Calculated properties

ZnO, O vacancy next to a N-for-O substitution, charge +2, spin 1/2, about Cs symmetry, nucleus: O with 4 Zn at 1.96 to 2.00 Å, 3.17 Å from the atom with the most spin, mean of 2 alike by r²SCAN on HSE06 geometries (remark: in a test radical the isotropic part was over 25% off the all-electron value) -> ¹⁷O isotropic hyperfine coupling constant -12.9 MHz, oxygen-17 anisotropic hyperfine constant b, defined by A∥ = a + 2b -9.47 MHz